[r2SCAN on HSE06 geometries] alpha-gallium(III) nitride, substitutional Ca on the Ga site complexed with substitutional Mg on the Ga site (Ca_Ga–Mg_Ga), charge -1, spin 1/2, about Cs symmetry, nucleus: Ca with 4 N at 2.21 to 2.26 Å, part of the defect, 2.23 Å from the atom with the most spin (remark: the isotropic part lacks core polarization): isotropic ⁴³Ca hyperfine coupling a = -14.1 MHz, axial ⁴³Ca hyperfine coupling b (A∥ = a + 2b) = -7.28 MHz
[DD-PBE0 on HSE06 geometries] monoclinic HfO2 in P21/c, Ca on Hf's site next to S on O's site, charge +1, spin 1/2, on the O site with 3 Hf at a mean 2.08 Å, about C1 symmetry, nucleus: Ca with 6 O at 2.15 to 2.42 Å and 1 S at 2.68 Å, part of the defect, 2.68 Å from the atom with the most spin (remark: this charge is never the stable one; the isotropic part lacks core polarization): isotropic ⁴³Ca hyperfine coupling a = -0.26 MHz, axial ⁴³Ca hyperfine coupling b (A∥ = a + 2b) = -0.95 MHz